DFT-PBEsol run on HfVSn (I4/mmm) finished: elastic modulus C33 = 211.8 GPa, elastic modulus C44 = 59.07 GPa, Poisson's ratio νH in the Hill approximation = 0.351
DFT-PBEsol run on BaAgGa (P4/nmm) finished: elastic modulus C33 = 25.20 GPa, elastic modulus C44 = 11.81 GPa, free-carrier plasma energy averaged over all directions = 3.758 eV, bare in-plane plasma frequency ωp,ab = 4.407 eV, Drude plasma energy ħω_p along the c axis = 1.880 eV, ρ0λ averaged over transport directions = 16.50 10⁻¹⁶ Ω m²
DFT-PBEsol run on BaMgBiF (P4/nmm) finished: elastic modulus C33 = 45.35 GPa, elastic modulus C44 = 29.13 GPa, Poisson's ratio νH in the Hill approximation = 0.251, longitudinal sound velocity vl (polycrystalline) = 3.389 km s⁻¹, polycrystalline shear wave velocity = 1.953 km s⁻¹, elastic-constant Debye temperature TD = 217.9 K
DFT-HSE06 run on Sr₂ScLaIr (P4/mmm) finished: elastic modulus C33 = 101.2 GPa, elastic modulus C44 = 17.67 GPa, Poisson's ratio νH in the Hill approximation = 0.289, longitudinal sound velocity vl (polycrystalline) = 3.549 km s⁻¹, polycrystalline shear wave velocity = 1.933 km s⁻¹, elastic-constant Debye temperature TD = 190.8 K
HISS run on Zr2Ti2GeSi (P4mm) finished: elastic modulus C33 = 299.6 GPa, elastic modulus C44 = 96.30 GPa, Poisson's ratio νH in the Hill approximation = 0.292, longitudinal sound velocity vl (polycrystalline) = 6.322 km s⁻¹, polycrystalline shear wave velocity = 3.426 km s⁻¹, elastic-constant Debye temperature TD = 436.9 K
DFT-PBEsol run on Au2ZnGeTe4 (I-42m) finished: elastic modulus C33 = 66.62 GPa, elastic modulus C44 = 24.57 GPa, Poisson's ratio νH in the Hill approximation = 0.365, longitudinal sound velocity vl (polycrystalline) = 3.211 km s⁻¹, polycrystalline shear wave velocity = 1.481 km s⁻¹, elastic-constant Debye temperature TD = 160.8 K
DFT-PBEsol run on Nb₃IrPt₂ (P4/mmm) finished: elastic modulus C33 = 468.4 GPa, elastic modulus C44 = 160.1 GPa, Poisson's ratio νH in the Hill approximation = 0.291, longitudinal sound velocity vl (polycrystalline) = 5.360 km s⁻¹, polycrystalline shear wave velocity = 2.911 km s⁻¹, elastic-constant Debye temperature TD = 385.8 K
DFT-PBEsol run on gold(III) phosphate (I4̄) finished: elastic modulus C33 = 62.31 GPa, elastic modulus C44 = 30.33 GPa, Poisson's ratio νH in the Hill approximation = 0.205, longitudinal sound velocity vl (polycrystalline) = 4.310 km s⁻¹, polycrystalline shear wave velocity = 2.626 km s⁻¹, elastic-constant Debye temperature TD = 371.7 K
DFT-PBEsol run on La₂Ni₂GeP (P6̄m2) finished: elastic modulus C33 = 144.2 GPa, elastic modulus C44 = 47.50 GPa, free-carrier plasma energy averaged over all directions = 2.859 eV, bare in-plane plasma frequency ωp,ab = 3.417 eV, Drude plasma energy ħω_p along the c axis = 1.084 eV, ρ0λ averaged over transport directions = 23.81 10⁻¹⁶ Ω m²
DFT-PBEsol run on Ti₂WC₂Si (P3m1) finished: elastic modulus C33 = 390.1 GPa, elastic modulus C44 = 177.9 GPa, Poisson's ratio νH in the Hill approximation = 0.249, longitudinal sound velocity vl (polycrystalline) = 7.211 km s⁻¹, polycrystalline shear wave velocity = 4.169 km s⁻¹, elastic-constant Debye temperature TD = 606.4 K
DFT-PBEsol run on TiNi2B2 (I4/mmm) finished: elastic modulus C33 = 472.5 GPa, elastic modulus C44 = 168.5 GPa, free-carrier plasma energy averaged over all directions = 4.914 eV, bare in-plane plasma frequency ωp,ab = 3.976 eV, Drude plasma energy ħω_p along the c axis = 6.388 eV, ρ0λ averaged over transport directions = 8.771 10⁻¹⁶ Ω m²
DFT-PBEsol run on Rb₂AsCl₅ (I4mm) finished: elastic modulus C33 = 19.62 GPa, elastic modulus C44 = 7.87 GPa, Poisson's ratio νH in the Hill approximation = 0.258, longitudinal sound velocity vl (polycrystalline) = 2.708 km s⁻¹, polycrystalline shear wave velocity = 1.548 km s⁻¹, elastic-constant Debye temperature TD = 163.8 K
DFT-PBEsol run on LaZnGe₂Si (I4mm) finished: elastic modulus C33 = 170.3 GPa, elastic modulus C44 = 34.27 GPa, free-carrier plasma energy averaged over all directions = 5.869 eV, bare in-plane plasma frequency ωp,ab = 6.964 eV, Drude plasma energy ħω_p along the c axis = 2.518 eV, ρ0λ averaged over transport directions = 13.18 10⁻¹⁶ Ω m²
DFT-PBEsol run on InGe₂Sb (I4̄2d) finished: elastic modulus C33 = 72.84 GPa, elastic modulus C44 = 33.04 GPa, Poisson's ratio νH in the Hill approximation = 0.275, estimated Vickers hardness (empirical correlation) = 3.915 GPa, longitudinal sound velocity vl (polycrystalline) = 3.903 km s⁻¹, polycrystalline shear wave velocity = 2.173 km s⁻¹
DFT-PBEsol run on LaAu₂ZnAl₂ (P3̄m1) finished: elastic modulus C33 = 123.8 GPa, elastic modulus C44 = 24.01 GPa, free-carrier plasma energy averaged over all directions = 4.921 eV, bare in-plane plasma frequency ωp,ab = 5.441 eV, Drude plasma energy ħω_p along the c axis = 3.663 eV, ρ0λ averaged over transport directions = 12.52 10⁻¹⁶ Ω m²
DFT-PBEsol run on Al₃ScO₆ (R3̄) finished: elastic modulus C33 = 295.4 GPa, elastic modulus C44 = 110.3 GPa, Poisson's ratio νH in the Hill approximation = 0.323, longitudinal sound velocity vl (polycrystalline) = 9.144 km s⁻¹, polycrystalline shear wave velocity = 4.675 km s⁻¹, elastic-constant Debye temperature TD = 731.8 K
DFT-PBEsol run on CuZnAs (P63mc) finished: elastic modulus C33 = 99.65 GPa, elastic modulus C44 = 17.27 GPa, Poisson's ratio νH in the Hill approximation = 0.344, longitudinal sound velocity vl (polycrystalline) = 4.302 km s⁻¹, polycrystalline shear wave velocity = 2.099 km s⁻¹, elastic-constant Debye temperature TD = 270.6 K
DFT-PBEsol run on V₂Nb₂CN (P3m1) finished: elastic modulus C33 = 435.8 GPa, elastic modulus C44 = 82.02 GPa, Poisson's ratio νH in the Hill approximation = 0.292, longitudinal sound velocity vl (polycrystalline) = 7.362 km s⁻¹, polycrystalline shear wave velocity = 3.991 km s⁻¹, elastic-constant Debye temperature TD = 577.7 K
DFT-PBEsol run on BaCaPBr (R3m) finished: elastic modulus C33 = 49.40 GPa, elastic modulus C44 = 17.94 GPa, Poisson's ratio νH in the Hill approximation = 0.271, longitudinal sound velocity vl (polycrystalline) = 3.840 km s⁻¹, polycrystalline shear wave velocity = 2.151 km s⁻¹, elastic-constant Debye temperature TD = 227.3 K
DFT-PBEsol run on Y2HfP3 (I4/mmm) finished: elastic modulus C33 = 280.2 GPa, elastic modulus C44 = 53.03 GPa, free-carrier plasma energy averaged over all directions = 4.518 eV, bare in-plane plasma frequency ωp,ab = 4.493 eV, Drude plasma energy ħω_p along the c axis = 4.567 eV, ρ0λ averaged over transport directions = 19.57 10⁻¹⁶ Ω m²
DFT-PBEsol run on Ti₂PtAuIn₂ (P6̄m2) finished: elastic modulus C33 = 225.1 GPa, elastic modulus C44 = 32.86 GPa, free-carrier plasma energy averaged over all directions = 4.450 eV, bare in-plane plasma frequency ωp,ab = 2.826 eV, Drude plasma energy ħω_p along the c axis = 6.591 eV, ρ0λ averaged over transport directions = 10.60 10⁻¹⁶ Ω m²
DFT-PBEsol run on HfNbMoN3 (P312) finished: elastic modulus C33 = 771.7 GPa, elastic modulus C44 = 265.1 GPa, Poisson's ratio νH in the Hill approximation = 0.236, longitudinal sound velocity vl (polycrystalline) = 7.480 km s⁻¹, polycrystalline shear wave velocity = 4.398 km s⁻¹, elastic-constant Debye temperature TD = 659.2 K
DFT-r2SCAN run on magnesium monoxide (P4₂/mnm) finished: elastic modulus C33 = 223.9 GPa, elastic modulus C44 = 49.19 GPa, Poisson's ratio νH in the Hill approximation = 0.346; vs experiment: MgO (periclase, Fm-3m): Poisson's ratio = 0.182 (298 K, isotropic average from single crystal, ultrasonic interferometry)
rVV10 run on In2Ga6Se7S (P3m1) finished: elastic modulus C33 = 38.83 GPa, elastic modulus C44 = 8.05 GPa, Poisson's ratio νH in the Hill approximation = 0.277
DFT-HSE06 run on TiRuCu₂ (P4/mmm) finished: elastic modulus C33 = 261.4 GPa, elastic modulus C44 = 110.3 GPa, Poisson's ratio νH in the Hill approximation = 0.314, longitudinal sound velocity vl (polycrystalline) = 5.754 km s⁻¹, polycrystalline shear wave velocity = 2.999 km s⁻¹, elastic-constant Debye temperature TD = 425.2 K
DFT-PBEsol run on In₂S₂Te (I4₁md) finished: elastic modulus C33 = 30.16 GPa, elastic modulus C44 = 11.85 GPa, Poisson's ratio νH in the Hill approximation = 0.235, longitudinal sound velocity vl (polycrystalline) = 2.612 km s⁻¹, polycrystalline shear wave velocity = 1.538 km s⁻¹, elastic-constant Debye temperature TD = 161.4 K
DFT-PBEsol run on Ti₅Ni₃ (P4/mmm) finished: elastic modulus C33 = 175.2 GPa, elastic modulus C44 = 73.10 GPa, Poisson's ratio νH in the Hill approximation = 0.357, longitudinal sound velocity vl (polycrystalline) = 5.956 km s⁻¹, polycrystalline shear wave velocity = 2.809 km s⁻¹, elastic-constant Debye temperature TD = 391.3 K
DFT-PBEsol run on LaTi₂Si₂C (P4/mmm) finished: elastic modulus C33 = 239.7 GPa, elastic modulus C44 = 93.77 GPa, Poisson's ratio νH in the Hill approximation = 0.213, longitudinal sound velocity vl (polycrystalline) = 7.273 km s⁻¹, polycrystalline shear wave velocity = 4.391 km s⁻¹, elastic-constant Debye temperature TD = 567.8 K
DFT-PBEsol run on Ag₂PS₄ (I4̄2m) finished: elastic modulus C33 = 36.00 GPa, elastic modulus C44 = 7.58 GPa, Poisson's ratio νH in the Hill approximation = 0.428, longitudinal sound velocity vl (polycrystalline) = 3.481 km s⁻¹, polycrystalline shear wave velocity = 1.237 km s⁻¹, elastic-constant Debye temperature TD = 147.4 K
rVV10 run on TiAsPS6 (R3) finished: elastic modulus C33 = 32.79 GPa, elastic modulus C44 = 7.73 GPa, highest Γ-point phonon frequency of the simulation cell = 516.2 cm^-1, alloy formation enthalpy from the R3 parent compounds TiP₂S₆ and TiAs₂S₆ = 5.043 meV/atom, Poisson's ratio νH in the Hill approximation = 0.237
DFT-PBEsol run on BaCaMgAu₂ (I4̄m2) finished: elastic modulus C33 = 70.98 GPa, elastic modulus C44 = 10.10 GPa, free-carrier plasma energy averaged over all directions = 3.900 eV, bare in-plane plasma frequency ωp,ab = 3.863 eV, Drude plasma energy ħω_p along the c axis = 3.972 eV, ρ0λ averaged over transport directions = 16.72 10⁻¹⁶ Ω m²
DFT-PBEsol run on Na2TiF6 (P-31m) finished: elastic modulus C33 = 76.96 GPa, elastic modulus C44 = 31.21 GPa, Poisson's ratio νH in the Hill approximation = 0.268, longitudinal sound velocity vl (polycrystalline) = 5.096 km s⁻¹, polycrystalline shear wave velocity = 2.871 km s⁻¹, elastic-constant Debye temperature TD = 404.4 K